Task: estimate the DFT-PBEsol result for Al self-diffusion in bulk fcc Al (remark: the same calculation in r2SCAN missed its lab check).
Answer: migration barrier of the Al vacancy 0.63 eV and migration barrier of the Al self-interstitial 0.11 eV